Calculated properties

## TiSi2 (titanium disilicide) in Fddd, #70, randomly placed Ag atoms on Ti sites, 11.9 defects per 100 lattice sites, i.e. 36% of the Ti sublattice
PBEsol results
typical dNN(Ag–Ag): 3.29 Å
typical shortest Ag–Ti distance for each Ag atom: 3.09 Å
typical shortest Ag–Si distance for each Ag atom: 2.55 Å
typical dNN(Ti–Ti): 3.22 Å
typical shortest Ti–Si distance for each Ti atom: 2.54 Å
typical dNN(Si–Si): 2.48 Å